Relaxed structures from a DFT study of the reaction O-H* + Ta(NMe2)5 → O-Ta(NMe2)4* + HNMe2 (first ligand exchange) on hydroxylated β-Ga2O3(010), with 5.8 terminal OH and 5.8 bridging OH per nm²

They can include metastable forms and reference structures, such as a clean host or a free molecule. Learned potentials proposed many of the starting structures, and made any amorphous part.

A slab (C8Ga48H55N4O88Ta), relaxed in r2SCAN+rVV10 with the first 64 atoms held:
204
Lattice="11.595 0 0 -2.9132 11.8541 0 0 0 30" pbc="T T F"
H 0.086 2.013 6
H 5.876 2.017 6.003
H 3.481 5.823 6.08
H 9.279 5.826 6.08
H 0.776 6.104 6.14
H 6.575 6.106 6.142
H 3.143 9.469 6.338
H 8.938 9.467 6.337
O 2.661 6.245 6.365
O 8.458 6.245 6.366
O -0.102 5.953 6.536
O 5.697 5.956 6.537
O 2.764 10.25 6.752
O 8.56 10.249 6.75
O -0.211 1.915 6.909
O 5.583 1.913 6.912
H -0.789 7.461 7.335
H 5.008 7.463 7.335
H 4.661 0.448 7.402
H 10.461 0.448 7.402
H -1.98 11.414 7.382
H 3.818 11.414 7.382
H 4.384 3.201 7.571
H 10.173 3.206 7.567
Ga 0.117 4.928 8.009
Ga 5.914 4.929 8.009
Ga 2.827 6.977 7.999
Ga 8.624 6.977 8
O 1.466 0.061 8.066
O 7.263 0.061 8.067
O -1.32 7.886 8.054
O 4.477 7.888 8.054
O 1.3 11.826 8.139
O 7.098 11.827 8.137
O 1.547 3.789 8.156
O 7.344 3.789 8.156
O 4.306 3.982 8.152
O 10.102 3.982 8.155
O 1.374 8.075 8.207
O 7.172 8.075 8.207
Ga 1.709 9.922 8.244
Ga 7.506 9.922 8.243
Ga 1.116 1.959 8.26
Ga 6.912 1.959 8.261
Ga 2.921 4.041 9.534
Ga 8.717 4.042 9.535
Ga 4.236 1.048 9.645
Ga 10.034 1.049 9.644
O 2.686 2.036 9.598
O 8.483 2.036 9.598
O 0.06 5.902 9.586
O 5.857 5.903 9.587
O 2.857 5.961 9.554
O 8.654 5.961 9.555
Ga -0.029 7.827 9.558
Ga 5.768 7.827 9.558
O 0.17 9.835 9.603
O 5.967 9.835 9.604
Ga -1.381 10.825 9.586
Ga 4.416 10.825 9.586
O 2.834 9.941 9.747
O 8.632 9.941 9.747
O 0.026 1.931 9.768
O 5.823 1.93 9.769
O 4.15 3.977 11.046
O -1.291 7.878 11.043
O 4.502 7.885 11.036
O 1.54 3.849 11.133
O 7.338 3.85 11.129
O 9.946 3.988 11.05
Ga -0.036 4.845 11.076
Ga 5.762 4.838 11.068
Ga 2.898 7.004 11.071
Ga 8.695 7.003 11.075
O 1.332 8.015 11.144
O 7.126 8.014 11.138
O 4.272 0.044 11.187
O 10.075 0.043 11.182
Ga 1.329 1.87 11.219
Ga 7.132 1.865 11.212
Ga 1.553 9.99 11.218
Ga 7.349 9.99 11.212
O -1.402 11.814 11.156
O 4.397 11.805 11.166
O 8.571 2.061 12.633
Ga 2.983 4.042 12.558
Ga 8.776 4.05 12.565
O 0.053 5.906 12.583
O 5.843 5.908 12.566
O 2.813 5.958 12.586
O 8.612 5.97 12.598
Ga -0.129 7.821 12.571
Ga 5.669 7.82 12.559
Ga 4.348 1.056 12.733
Ga 10.148 1.069 12.717
O 0.169 1.927 12.738
O 5.967 1.909 12.728
O 2.776 2.059 12.661
O 0.096 9.796 12.656
O 5.891 9.796 12.656
O 8.514 9.923 12.741
Ga -1.475 10.807 12.706
Ga 4.325 10.814 12.733
O 2.711 9.943 12.757
O 4.287 4.018 13.998
O 10.08 4.013 14.001
O -1.407 7.847 14.034
O 4.381 7.844 14.011
Ga 0.07 4.89 14.102
Ga 5.876 4.903 14.088
Ga 2.801 6.945 14.135
O 10.071 0.014 14.22
Ga 7.203 1.902 14.227
O 1.629 3.907 14.17
O 7.427 3.922 14.154
Ga 8.602 6.955 14.152
O 1.255 7.945 14.186
O 7.046 7.948 14.175
Ga 1.465 9.952 14.249
Ga 7.247 9.951 14.228
O 4.262 0.022 14.256
Ga 1.401 1.9 14.257
O -1.436 11.83 14.252
O 4.367 11.826 14.292
O 8.59 2.143 15.532
Ga 3.201 3.991 15.511
Ga 9.002 3.98 15.533
Ga -0.294 7.849 15.546
Ga 5.487 7.852 15.524
O 5.794 1.996 15.591
O 2.78 2.16 15.638
O 0.09 5.939 15.636
O 5.907 5.962 15.616
O 0.061 9.697 15.602
O 5.843 9.693 15.609
O 0.034 1.959 15.658
O 2.842 5.874 15.67
O 8.668 5.88 15.683
O 8.54 9.918 15.741
Ga 4.213 1.027 15.81
Ga 10.01 1.017 15.774
O 2.782 9.926 15.779
Ga -1.392 10.802 15.791
Ga 4.445 10.839 15.862
H 5.698 2.796 16.145
H -0.133 2.787 16.165
H 5.458 5.466 16.342
H 3.381 6.393 16.346
H -0.333 5.476 16.39
H 9.181 6.378 16.382
H 2.226 10.346 16.478
H 7.998 10.301 16.467
O 4.545 4.044 16.846
O 10.292 3.947 16.897
O -1.349 7.537 17.036
O 4.369 7.518 16.975
O 10.01 0.036 17.249
O 4.487 0.028 17.299
H 3.899 8.293 17.298
H 7.174 2.229 17.402
H -1.738 8.316 17.445
O -1.185 11.565 17.408
O 4.44 11.635 17.52
H 1.045 0.369 17.577
H 9.948 3.454 17.671
H 0.697 11.7 17.686
H 7.762 3.87 17.773
H 4.282 3.953 17.766
H 3.521 11.809 17.791
H 7.532 8.681 18.125
C 7.521 2.87 18.203
H -0.182 2.024 18.603
H 8.44 10.089 18.74
N 8.648 2.272 18.885
H 6.682 3.073 18.888
Ta 9.112 0.162 19.012
H 5.401 8.203 19.027
C 7.664 9.361 18.984
N 6.416 10.021 19.321
H 6.161 1.138 19.411
H 1.145 1.177 19.44
C 0.133 1.589 19.553
C 5.443 9.034 19.741
H 8.027 8.743 19.819
H 4.452 9.484 19.812
H 9.031 4.096 19.903
N 10.803 0.559 19.988
C 8.851 3.031 20.117
C 6.307 0.582 20.334
H 0.205 2.408 20.284
N 7.652 0.062 20.449
H 2.646 11.625 20.358
H 9.692 2.648 20.69
H 5.696 8.603 20.721
H 7.963 2.979 20.767
H -2.162 11.465 21.055
H 6.062 1.259 21.167
C 8.387 11.772 21.189
H 7.801 10.885 21.421
C 4.869 11.258 21.733
H 5.833 10.765 21.833
H 4.085 10.501 21.891
H 11.264 0.594 22.054
H 7.689 0.135 22.55

A slab (C8Ga48H55N4O88Ta), relaxed in r2SCAN+rVV10 with the first 64 atoms held:
204
Lattice="11.595 0 0 -2.9132 11.8541 0 0 0 30" pbc="T T F"
H 0.086 2.013 6
H 5.876 2.017 6.003
H 3.481 5.823 6.08
H 9.279 5.826 6.08
H 0.776 6.104 6.14
H 6.575 6.106 6.142
H 3.143 9.469 6.338
H 8.938 9.467 6.337
O 2.661 6.245 6.365
O 8.458 6.245 6.366
O -0.102 5.953 6.536
O 5.697 5.956 6.537
O 2.764 10.25 6.752
O 8.56 10.249 6.75
O -0.211 1.915 6.909
O 5.583 1.913 6.912
H -0.789 7.461 7.335
H 5.008 7.463 7.335
H 4.661 0.448 7.402
H 10.461 0.448 7.402
H -1.98 11.414 7.382
H 3.818 11.414 7.382
H 4.384 3.201 7.571
H 10.173 3.206 7.567
Ga 0.117 4.928 8.009
Ga 5.914 4.929 8.009
Ga 2.827 6.977 7.999
Ga 8.624 6.977 8
O 1.466 0.061 8.066
O 7.263 0.061 8.067
O -1.32 7.886 8.054
O 4.477 7.888 8.054
O 1.3 11.826 8.139
O 7.098 11.827 8.137
O 1.547 3.789 8.156
O 7.344 3.789 8.156
O 4.306 3.982 8.152
O 10.102 3.982 8.155
O 1.374 8.075 8.207
O 7.172 8.075 8.207
Ga 1.709 9.922 8.244
Ga 7.506 9.922 8.243
Ga 1.116 1.959 8.26
Ga 6.912 1.959 8.261
Ga 2.921 4.041 9.534
Ga 8.717 4.042 9.535
Ga 4.236 1.048 9.645
Ga 10.034 1.049 9.644
O 2.686 2.036 9.598
O 8.483 2.036 9.598
O 0.06 5.902 9.586
O 5.857 5.903 9.587
O 2.857 5.961 9.554
O 8.654 5.961 9.555
Ga -0.029 7.827 9.558
Ga 5.768 7.827 9.558
O 0.17 9.835 9.603
O 5.967 9.835 9.604
Ga -1.381 10.825 9.586
Ga 4.416 10.825 9.586
O 2.834 9.941 9.747
O 8.632 9.941 9.747
O 0.026 1.931 9.768
O 5.823 1.93 9.769
O 4.151 3.979 11.043
O 9.946 3.983 11.049
O -1.293 7.877 11.042
O 4.505 7.884 11.04
O 1.543 3.848 11.129
O 7.336 3.847 11.137
Ga -0.034 4.839 11.069
Ga 5.761 4.84 11.07
Ga 2.899 7.004 11.073
Ga 8.694 7 11.076
O 1.331 8.013 11.141
O 7.128 8.015 11.138
O 4.278 0.049 11.194
O 10.071 0.048 11.189
Ga 1.33 1.869 11.215
Ga 7.123 1.87 11.226
Ga 1.549 9.993 11.214
Ga 7.348 9.993 11.21
O -1.399 11.813 11.153
O 4.396 11.817 11.152
O 2.777 2.055 12.649
Ga 2.986 4.042 12.557
Ga 8.781 4.04 12.564
O 0.053 5.9 12.573
O 5.847 5.907 12.568
O 2.82 5.961 12.591
O 8.606 5.958 12.597
Ga -0.125 7.815 12.566
Ga 5.672 7.821 12.565
O 0.095 9.792 12.648
O 5.89 9.802 12.649
Ga 10.147 1.065 12.735
O 0.17 1.922 12.733
O 8.572 2.064 12.661
O 2.709 9.941 12.748
O 8.508 9.939 12.742
Ga -1.472 10.807 12.702
Ga 4.321 10.813 12.701
Ga 4.351 1.056 12.751
O 5.964 1.92 12.751
O 4.302 4.003 13.985
O 10.079 4.014 14.005
O -1.406 7.834 14.024
O 4.379 7.853 14.019
Ga 0.083 4.879 14.087
Ga 5.878 4.904 14.091
Ga 2.807 6.94 14.145
Ga 8.597 6.96 14.141
Ga 1.423 1.9 14.236
O 1.646 3.91 14.15
O 7.421 3.903 14.189
O 1.262 7.945 14.184
O 7.044 7.952 14.157
Ga 1.458 9.957 14.237
Ga 7.247 9.955 14.226
O -1.434 11.829 14.247
O 4.374 11.835 14.239
O 4.258 0.022 14.273
O 10.067 0.03 14.261
Ga 7.188 1.898 14.272
Ga 3.228 3.974 15.509
Ga 9.003 3.996 15.526
Ga -0.289 7.831 15.535
Ga 5.485 7.858 15.534
O 0.014 2.001 15.586
O 2.793 2.154 15.603
O 8.578 2.161 15.641
O 0.112 5.934 15.612
O 5.91 5.975 15.607
O 0.037 9.687 15.566
O 5.854 9.695 15.604
O 5.829 1.893 15.714
O 2.871 5.861 15.678
O 8.649 5.893 15.68
O 8.561 9.878 15.723
Ga 10.021 1.04 15.817
O 2.764 9.96 15.761
Ga -1.389 10.796 15.775
Ga 4.429 10.833 15.789
Ga 4.184 0.974 15.875
H 0.035 2.724 16.235
H 5.667 2.748 16.18
H -0.345 5.448 16.34
H 5.477 5.469 16.336
H 3.397 6.377 16.364
H 9.17 6.4 16.368
H 8.026 10.268 16.449
H 2.239 10.364 16.491
O 4.628 4.012 16.784
O 10.308 4.045 16.888
O -1.344 7.507 17.024
O 4.4 7.523 17.005
O 10.329 0.039 17.298
H 7.053 0.632 17.4
H 3.937 8.284 17.37
O -1.396 11.617 17.4
O 4.677 11.687 17.355
O 1.264 11.814 17.351
H -1.617 8.279 17.528
H 1.159 9.239 17.491
H 1.526 3.442 17.733
H 4.374 3.812 17.692
H 6.541 11.716 17.69
H -2.316 11.763 17.689
H 10.003 4.092 17.798
H 0.718 1.93 18.189
C 1.3 9.013 18.543
C 1.389 2.706 18.552
H 0.949 7.983 18.712
H 2.386 9.014 18.764
Ta 3.091 0.11 19.018
N 2.658 2.164 18.988
H 3.324 4.177 19.042
H 3.07 11.431 19.256
H 0.874 3.254 19.357
N 0.581 9.954 19.365
H -1.844 9.711 19.495
C 3.399 3.237 19.619
H 8.281 10.715 19.569
H 4.448 2.971 19.752
C -2.351 10.496 20.055
N -1.513 11.68 20.133
C 5.845 0.061 20.221
H 6.585 0.873 20.298
N 4.495 0.57 20.364
H 11.329 1.059 20.584
H 2.992 3.503 20.609
C 0.557 9.453 20.728
H 0.061 8.472 20.785
C 0.735 0.806 20.97
H 1.311 1.726 21.039
H 3.171 11.188 21.01
H 1.576 9.315 21.119
H 9.012 10.111 21.058
H 0.033 10.143 21.388
C 4.292 1.134 21.679
H 3.274 1.502 21.797
H 4.982 1.968 21.88
H 0.593 0.413 21.988
H 4.466 0.377 22.457

A slab (C8Ga48H55N4O88Ta), relaxed in r2SCAN+rVV10 with the first 64 atoms held:
204
Lattice="11.595 0 0 -2.9132 11.8541 0 0 0 30" pbc="T T F"
H 0.086 2.013 6
H 5.876 2.017 6.003
H 3.481 5.823 6.08
H 9.279 5.826 6.08
H 0.776 6.104 6.14
H 6.575 6.106 6.142
H 3.143 9.469 6.338
H 8.938 9.467 6.337
O 2.661 6.245 6.365
O 8.458 6.245 6.366
O -0.102 5.953 6.536
O 5.697 5.956 6.537
O 2.764 10.25 6.752
O 8.56 10.249 6.75
O -0.211 1.915 6.909
O 5.583 1.913 6.912
H -0.789 7.461 7.335
H 5.008 7.463 7.335
H 4.661 0.448 7.402
H 10.461 0.448 7.402
H -1.98 11.414 7.382
H 3.818 11.414 7.382
H 4.384 3.201 7.571
H 10.173 3.206 7.567
Ga 0.117 4.928 8.009
Ga 5.914 4.929 8.009
Ga 2.827 6.977 7.999
Ga 8.624 6.977 8
O 1.466 0.061 8.066
O 7.263 0.061 8.067
O -1.32 7.886 8.054
O 4.477 7.888 8.054
O 1.3 11.826 8.139
O 7.098 11.827 8.137
O 1.547 3.789 8.156
O 7.344 3.789 8.156
O 4.306 3.982 8.152
O 10.102 3.982 8.155
O 1.374 8.075 8.207
O 7.172 8.075 8.207
Ga 1.709 9.922 8.244
Ga 7.506 9.922 8.243
Ga 1.116 1.959 8.26
Ga 6.912 1.959 8.261
Ga 2.921 4.041 9.534
Ga 8.717 4.042 9.535
Ga 4.236 1.048 9.645
Ga 10.034 1.049 9.644
O 2.686 2.036 9.598
O 8.483 2.036 9.598
O 0.06 5.902 9.586
O 5.857 5.903 9.587
O 2.857 5.961 9.554
O 8.654 5.961 9.555
Ga -0.029 7.827 9.558
Ga 5.768 7.827 9.558
O 0.17 9.835 9.603
O 5.967 9.835 9.604
Ga -1.381 10.825 9.586
Ga 4.416 10.825 9.586
O 2.834 9.941 9.747
O 8.632 9.941 9.747
O 0.026 1.931 9.768
O 5.823 1.93 9.769
O 4.15 3.977 11.046
O -1.291 7.878 11.043
O 4.502 7.885 11.037
O 1.54 3.849 11.134
O 7.337 3.851 11.129
O 9.946 3.989 11.05
Ga -0.036 4.845 11.076
Ga 5.761 4.838 11.068
Ga 2.898 7.004 11.07
Ga 8.694 7.004 11.075
O 1.332 8.015 11.144
O 7.126 8.015 11.138
O 4.272 0.044 11.187
O 10.075 0.043 11.182
Ga 1.329 1.87 11.219
Ga 7.132 1.865 11.212
Ga 1.553 9.99 11.218
Ga 7.35 9.99 11.211
O -1.401 11.815 11.156
O 4.396 11.806 11.165
O 8.571 2.061 12.632
Ga 2.983 4.042 12.559
Ga 8.776 4.051 12.565
O 0.054 5.907 12.583
O 5.842 5.908 12.566
O 2.814 5.958 12.586
O 8.612 5.971 12.598
Ga -0.129 7.822 12.571
Ga 5.669 7.82 12.559
Ga 4.348 1.056 12.732
Ga 10.148 1.069 12.717
O 0.169 1.927 12.738
O 5.967 1.909 12.729
O 2.776 2.059 12.662
O 0.096 9.795 12.656
O 5.891 9.797 12.656
O 8.514 9.923 12.74
Ga -1.475 10.808 12.706
Ga 4.325 10.814 12.732
O 2.711 9.943 12.757
O 4.288 4.018 13.999
O 10.08 4.014 13.999
O -1.407 7.847 14.035
O 4.381 7.845 14.011
Ga 0.07 4.89 14.102
Ga 5.876 4.904 14.089
Ga 2.802 6.944 14.134
O 10.072 0.014 14.22
Ga 7.202 1.903 14.227
O 1.63 3.908 14.17
O 7.427 3.923 14.154
Ga 8.603 6.956 14.152
O 1.256 7.945 14.187
O 7.045 7.948 14.175
Ga 1.466 9.951 14.249
Ga 7.246 9.951 14.226
O 4.262 0.021 14.256
Ga 1.401 1.9 14.258
O -1.435 11.829 14.253
O 4.367 11.826 14.29
O 8.591 2.143 15.53
Ga 3.201 3.991 15.511
Ga 9.004 3.98 15.534
Ga -0.293 7.848 15.547
Ga 5.487 7.853 15.525
O 5.795 1.995 15.593
O 2.779 2.16 15.638
O 0.09 5.938 15.637
O 5.907 5.963 15.618
O 0.062 9.697 15.603
O 5.844 9.695 15.61
O 0.034 1.962 15.657
O 2.843 5.874 15.671
O 8.669 5.881 15.683
O 8.541 9.913 15.737
Ga 4.213 1.028 15.808
Ga 10.012 1.019 15.772
O 2.783 9.928 15.783
Ga -1.392 10.8 15.79
Ga 4.446 10.842 15.861
H 5.697 2.796 16.146
H -0.137 2.79 16.165
H 5.459 5.467 16.344
H 3.384 6.393 16.346
H -0.333 5.473 16.39
H 9.18 6.379 16.383
H 7.999 10.291 16.465
H 2.226 10.35 16.479
O 4.545 4.043 16.848
O 10.292 3.943 16.897
O -1.347 7.538 17.037
O 4.368 7.524 16.977
O 4.48 0.028 17.298
O 10.016 0.042 17.251
H 3.886 8.299 17.281
H 7.184 2.238 17.403
O -1.196 11.556 17.412
H -1.729 8.318 17.451
O 4.444 11.648 17.515
H 1.018 0.343 17.586
H 9.941 3.438 17.664
H 0.691 11.699 17.684
H 4.28 3.946 17.766
H 7.761 3.887 17.76
H 3.525 11.817 17.786
H 7.463 8.683 18.103
C 7.538 2.885 18.196
H -0.181 2.06 18.653
H 8.41 10.065 18.72
N 8.683 2.302 18.862
H 6.709 3.082 18.896
Ta 9.121 0.179 19.011
C 7.621 9.352 18.967
H 5.336 8.238 19.063
N 6.392 10.037 19.325
H 6.132 1.128 19.372
H 1.152 1.164 19.429
C 0.148 1.585 19.578
H 7.979 8.719 19.792
C 5.408 9.072 19.771
H 9.061 4.13 19.874
H 4.429 9.542 19.859
N 10.813 0.551 19.995
C 8.891 3.064 20.091
C 6.297 0.609 20.314
H 0.247 2.373 20.338
N 7.649 0.113 20.435
H 2.648 11.644 20.377
H 9.74 2.69 20.658
H 8.009 3.006 20.749
H 5.674 8.641 20.748
H -2.139 11.423 21.012
H 6.051 1.314 21.122
C 8.411 11.723 21.168
H 7.829 10.827 21.375
C 4.891 11.36 21.741
H 5.863 10.884 21.847
H 4.12 10.598 21.936
H 11.297 0.516 22.056
H 7.711 0.264 22.533

A slab (C8Ga48H55N4O88Ta), relaxed in r2SCAN+rVV10 with the first 64 atoms held:
204
Lattice="11.595 0 0 -2.9132 11.8541 0 0 0 30" pbc="T T F"
H 0.086 2.013 6
H 5.876 2.017 6.003
H 3.481 5.823 6.08
H 9.279 5.826 6.08
H 0.776 6.104 6.14
H 6.575 6.106 6.142
H 3.143 9.469 6.338
H 8.938 9.467 6.337
O 2.661 6.245 6.366
O 8.458 6.245 6.366
O -0.102 5.953 6.536
O 5.697 5.956 6.538
O 8.56 10.249 6.75
O 2.764 10.25 6.752
O -0.211 1.915 6.909
O 5.583 1.913 6.912
H -0.789 7.461 7.334
H 5.008 7.463 7.335
H 4.661 0.448 7.402
H 10.461 0.448 7.402
H -1.98 11.414 7.382
H 3.818 11.414 7.382
H 4.384 3.201 7.571
H 10.173 3.206 7.567
Ga 0.117 4.928 8.009
Ga 5.914 4.929 8.009
Ga 2.827 6.977 7.999
Ga 8.624 6.977 8
O 1.466 0.061 8.066
O 7.262 0.062 8.067
O -1.32 7.886 8.054
O 4.476 7.888 8.054
O 1.3 11.826 8.138
O 7.098 11.827 8.137
O 1.547 3.789 8.156
O 7.344 3.789 8.156
O 4.306 3.982 8.152
O 10.102 3.982 8.155
O 1.374 8.075 8.206
O 7.172 8.075 8.206
Ga 1.709 9.922 8.244
Ga 7.506 9.922 8.244
Ga 1.116 1.959 8.26
Ga 6.912 1.959 8.261
Ga 2.921 4.041 9.534
Ga 8.717 4.042 9.535
Ga 4.236 1.048 9.644
Ga 10.034 1.049 9.644
O 2.686 2.036 9.598
O 8.483 2.036 9.598
O 0.06 5.902 9.586
O 5.857 5.903 9.587
O 2.857 5.961 9.554
O 8.654 5.961 9.554
Ga -0.03 7.827 9.558
Ga 5.768 7.827 9.558
O 0.17 9.834 9.603
O 5.967 9.835 9.604
Ga -1.381 10.825 9.586
Ga 4.416 10.825 9.586
O 2.834 9.941 9.747
O 8.632 9.941 9.747
O 0.026 1.931 9.768
O 5.823 1.93 9.769
O 4.152 3.979 11.043
O -1.293 7.875 11.043
O 4.505 7.888 11.036
O 7.341 3.848 11.137
O 1.54 3.851 11.13
O 9.944 3.986 11.063
Ga -0.038 4.845 11.08
Ga 5.766 4.837 11.07
Ga 2.9 7.008 11.065
Ga 8.694 6.998 11.075
O 1.33 8.013 11.14
O 7.127 8.012 11.138
O 4.275 0.046 11.188
O 10.075 0.047 11.185
Ga 1.329 1.872 11.212
Ga 7.128 1.873 11.223
Ga 1.551 9.991 11.215
Ga 7.342 9.99 11.208
O -1.405 11.815 11.152
O 4.395 11.816 11.157
O 2.777 2.057 12.645
Ga 8.786 4.043 12.596
Ga 2.984 4.052 12.553
O 0.045 5.896 12.593
O 5.841 5.902 12.571
O 2.814 5.969 12.581
O 8.612 5.96 12.596
Ga -0.129 7.813 12.57
Ga 5.67 7.82 12.563
O 0.094 9.793 12.646
O 5.887 9.808 12.645
Ga 4.361 1.065 12.73
Ga 10.149 1.059 12.728
O 0.166 1.931 12.739
O 5.976 1.921 12.748
O 8.578 2.06 12.659
O 8.501 9.934 12.739
Ga -1.478 10.794 12.692
Ga 4.317 10.82 12.717
O 2.705 9.945 12.752
O 4.284 4 13.994
O -1.422 7.86 14.021
O 4.374 7.873 14.007
O 10.082 4.003 14.053
Ga 0.074 4.882 14.12
Ga 5.877 4.879 14.084
Ga 2.795 6.977 14.116
Ga 8.589 6.966 14.133
Ga 1.43 1.884 14.209
O 1.639 3.913 14.151
O 7.434 3.904 14.18
O 1.234 7.956 14.174
O 7.031 7.952 14.154
Ga 1.438 9.962 14.239
Ga 7.232 9.959 14.223
O -1.414 11.811 14.23
O 4.274 0.033 14.252
O 10.079 0.033 14.253
Ga 7.235 1.91 14.265
O 4.372 11.837 14.267
Ga 3.169 4.004 15.495
Ga -0.315 7.849 15.536
Ga 5.484 7.855 15.521
O 2.78 2.153 15.604
O 8.638 2.166 15.621
Ga 9.037 4.013 15.616
O 2.844 5.909 15.641
O 0.08 5.95 15.638
O 5.87 5.958 15.595
O 0.033 9.702 15.611
O 5.838 9.7 15.59
O 0.105 1.955 15.678
O 5.845 1.957 15.662
O 8.618 5.911 15.664
O 8.536 9.878 15.741
Ga 4.221 1.039 15.807
Ga 10.062 1.045 15.815
O 2.739 9.913 15.754
Ga -1.419 10.807 15.783
Ga 4.399 10.815 15.813
H 5.757 2.759 16.211
H 5.397 5.469 16.311
H 3.369 6.41 16.332
H -0.407 5.474 16.358
H 9.127 6.409 16.363
H 7.986 10.301 16.443
H 0.655 1.747 16.454
H 2.202 10.323 16.472
O 4.494 4.047 16.828
O -1.381 7.532 17.03
O 4.421 7.532 17.013
H 0.868 3.832 17.078
H 7.024 4.046 17.141
O 10.16 4.213 17.086
O 4.394 0.016 17.288
O -1.384 11.755 17.331
O 7.326 11.833 17.27
H -1.801 8.312 17.404
H 4.015 8.315 17.396
O 4.575 11.553 17.447
H 6.684 0.155 17.724
H 4.185 4.036 17.737
H 0.609 11.74 17.694
H 6.438 11.706 17.655
H -2.263 11.752 17.741
H 2.154 4.794 17.856
C 1.404 4.001 18.013
H 7.864 2.775 18.063
H 6.798 6.275 18.118
C 7.287 3.697 18.16
H 1.951 3.074 18.266
H 6.33 3.445 18.642
N 8.007 4.718 18.875
Ta 10.021 4.41 19.015
N 0.488 4.379 19.057
C 7.184 5.889 19.073
H -0.133 7.131 19.246
H 0.155 1.975 19.549
H 7.76 6.681 19.549
H 10.52 0.717 19.737
H 6.305 5.667 19.699
N 9.816 2.691 19.994
C 10.867 1.686 20.114
H 1.995 5.405 20.139
C -0.74 7.163 20.149
H -1.397 8.043 20.085
H 8.242 1.3 20.242
C 1.246 4.609 20.273
N 10.09 5.944 20.293
H 1.794 3.701 20.57
C 8.626 2.226 20.692
H 7.841 2.978 20.666
H -0.081 7.315 21.016
H 0.588 4.888 21.095
H 11.154 1.553 21.167
H 8.762 5.01 21.631
C 9.372 5.911 21.552
H 8.863 2.005 21.742
H 8.706 6.779 21.663
H 10.071 5.927 22.401
